Simulation summary

We ran DFT-PBEsol on a neutral V vacancy (next to 6 Cr, 2 Ru and 6 V) in V4Cr3Ru (Pmmm) (32-atom cell, from the pure elements) and found that its defect formation energy is 4.06 eV. We ran SevenNet-l3i5+D3(BJ) (machine-learned potential) on Na2ZrTeO6 (R-3) and found that its Hill shear modulus is 63.41 GPa, its VRH-averaged elastic modulus E is 164.2 GPa, its elastic stiffness constant C11 is 247.0 GPa, its elastic stiffness constant C12 is 83.71 GPa, its elastic stiffness constant C13 is 83.57 GPa and its elastic stiffness constant C33 is 206.8 GPa. When a Co_{Cu} center in anti-ReO3 copper nitride (1 in 24) is calculated with DFT-r2SCAN, the net spin magnetisation per cell is 2 Bohr magnetons and the maximum site-projected spin moment is 1.724 Bohr magnetons. We ran TASK on the Cs2MgI4(100) surface (I4/mmm) (11.6 Å film) and found that its CBM depth below vacuum is 0.73 eV. When SrCaCuGe2Si (Fmmm) is calculated with DFT-PBEsol, the density of states within about 0.4 eV of the Fermi energy is 0.258 states/eV per atom. We ran DFT-r2SCAN on a Ca_{i}⁰ center in portlandite CaH2O2 (70-atom cell) and found that its maximum host-atom displacement Δr_max is 1.706 Å. We ran DFT-PBEsol on Rb4KF5 (I4/mmm) and found that its bulk modulus is 29 GPa. When N substituting for C in YAlCO (P63mc) (1 in 8) is calculated with PET-OMat-S+D3(BJ) (machine-learned potential), the energy of substitution is -1.69 eV. We ran DFT-HSE06 on a W_{Nb}⁰ center in Nb3W (R-3m) (32-atom cell) and found that its density of states within about 0.4 eV of the Fermi energy is 0.910 states/eV per atom. We ran DFT-r2SCAN on Mg2Cd4S4TeSe (Cm) and found that its mass density is 4.339 g cm⁻³, its average nearest-neighbor distance ⟨dNN⟩ is 2.515 Å, its length of lattice vector a is 7.316 Å, its lattice parameter b is 12.62 Å, its length of lattice vector c is 7.314 Å and its conventional unit cell angle β is 109.2 degrees. When the (010) surface of IrSb2 (P21/c) (6.6 Å film) is calculated with TPSS, the CBM depth below vacuum is 4.39 eV. When Ru3Ge7 (Im-3m) is calculated with BEEF-vdW, the density of states within about 0.4 eV of the Fermi energy is 0.452 states/eV per atom. We ran DFT-r2SCAN on the Zn3SSeTe(100) surface (Imm2) (6.1 Å film) and found that its average nearest-neighbor distance ⟨dNN⟩ is 2.390 Å, its z_max − z_min of the slab's atomic positions is 4.693 Å and its shortest nearest-neighbor distance is 2.297 Å. We ran DFT-PBEsol on Fe substituting for Ru in Ti6RuCo3Cu2 (P4mm) (1 in 4) and found that its energy of substitution is 0.47 eV. When a P_{S} center in NiRh2S4 (I41/amd) (1 in 16) is calculated with DFT-PBEsol, the energy of substitution is 0.23 eV. When the HfNb2N(100) surface (P4/nmm) (6.5 Å film) is calculated with DFT-r2SCAN, the surface formation energy is 2.51 J m-2.